Calculated properties

compound  space group  case  functional  remark  E$_{surf}$ [J m⁻²]
Ti2Ga  Cmcm  (001) surface, 4.5 Å film  r²SCAN  -  2.0
CsCl-type LuCd(1 1 0) slab  -  slab thickness = 7.7 Å  rev-vdW-DF2  doubtful: it includes the strain energy of another functional's geometry  1.2
CsPrS2  R-3m  (11-20) surface, 4.2 Å film  PET-OMat-S (machine-learned potential)  -  0.4
V$_4$Au$_2$CN(10-10) slab  P-3m1, no. 164  slab thickness = 7.6 Å  HSE06  doubtful: it includes the strain energy of another functional's geometry  2.4
RbAlSbH(11-20) slab  R3m, no. 160  slab thickness = 4.4 Å  LDA  doubtful: it includes the strain energy of another functional's geometry  0.4
ordered In$_{0.5}$Ga$_{0.5}$S(0 1 0) slab  P2$_1$/m, no. 11  slab thickness = 9.2 Å  vdW-DF3-opt1  doubtful: it includes the strain energy of another functional's geometry  0.4
CuAsSe  Pnma  (100) surface, 11.6 Å film  r2SCAN+SOC  doubtful: it includes the strain energy of another functional's geometry  0.4
In$_2$AlAs$_3$(0 1 0) slab  Imm2, no. 44  slab thickness = 18.9 Å  LDA  doubtful: it includes the strain energy of another functional's geometry  0.7
Ti$_2$VPd$_8$(0 0 1) slab  C2/m, no. 12  slab thickness = 11.9 Å  SevenNet-0 (machine-learned potential)  -  1.5
Fe3Pt2Pd  P2/m  (001) surface, 6.5 Å film  PET-OMat-S (machine-learned potential)  -  1.7
AgTl2CrCl6  C2/m  (010) surface, 13.8 Å film  PBEsol  -  0.2
NaSO4  P-1  (001) surface, 5.8 Å film  PBEsol  -  0.2
Ni$_3$In$_4$(1 1 0) slab  C2/m, no. 12  slab thickness = 3.9 Å  HSE06  doubtful: it includes the strain energy of another functional's geometry  1.1
CoPt$_2$(1 1 0) slab  I4/mmm, no. 139  slab thickness = 5.7 Å  HSE06  doubtful: it includes the strain energy of another functional's geometry  2.1
YNi$_2$Cu$_4$(1 0 1) slab  I4/mmm, no. 139  slab thickness = 3.8 Å  r²SCAN  -  1.9
SrIr2As2  I4/mmm  (100) surface, 8.1 Å film  PET-OMat-S (machine-learned potential)  -  0.8
TmAgSe$_2$(0 0 1) slab  P2$_1$2$_1$2$_1$, no. 19  slab thickness = 6.8 Å  PBEsol  -  0.5
Fe$_5$Pt$_2$Pd$_2$Ni(1 1 0) slab  P4mm, no. 99  slab thickness = 5.6 Å  EAM (force field)  -  2.1
KTcO3  P21/m  (001) surface, 6.5 Å film  BEEF-vdW  doubtful: it includes the strain energy of another functional's geometry  0.2
ordered Hf$_{0.5}$Zr$_{0.5}$N(11-20) slab  P-6m2, no. 187  slab thickness = 9.4 Å  optB88-vdW  doubtful: it includes the strain energy of another functional's geometry  2.8
Ta$_8$V(1 1 0) slab  I4/mmm, no. 139  slab thickness = 13.8 Å  PET-OMat-S (machine-learned potential)  -  2.2
La$_2$Sc$_2$Sb$_2$P(1 0 0) slab  I4/mmm, no. 139  slab thickness = 9.6 Å  r²SCAN  -  0.8
Rb$_2$OsCl$_4$Br$_2$(1 0 1) slab  I4/mmm, no. 139  slab thickness = 11.6 Å  SevenNet-l3i5 (machine-learned potential)  -  0.0
KHBr$_2$(1 0 0) slab  I4/mcm, no. 140  slab thickness = 7.3 Å  PBEsol  -  0.1